FrSeO₂F (#11)
functional: PET-MAD-S 1.6 (machine-learned potential)
remark: doubtful: it relaxed to a cell whose proportions differ from the given one's by over 8%
lowest ω_opt(Γ) (< 0 if imaginary): 25.07 cm^-1

IrAsTe (#31)
functional: PET-OMat-S+D3(BJ) (machine-learned potential)
lowest ω_opt(Γ) (< 0 if imaginary): 94.31 cm^-1

Ba2Rh (P-3m1)
functional: PET-OMAD-S (machine-learned potential)
lowest ω_opt(Γ) (< 0 if imaginary): 60.01 cm^-1

ZrNbCAs (#164)
functional: GGA-PBEsol
lowest ω_opt(Γ) (< 0 if imaginary): 113.8 cm^-1

Mg₂ZnSi (#38)
functional: PET-OMAD-S (machine-learned potential)
lowest ω_opt(Γ) (< 0 if imaginary): 150.5 cm^-1

Sc₂N (#166)
functional: SevenNet-0 (machine-learned potential)
lowest ω_opt(Γ) (< 0 if imaginary): 59.01 cm^-1

CsMnVCl6 (P312)
functional: GGA-PBEsol
lowest ω_opt(Γ) (< 0 if imaginary): 44.00 cm^-1

Pt₄NiCu₅ (#12)
functional: EAM (force field)
lowest ω_opt(Γ) (< 0 if imaginary): 54.32 cm^-1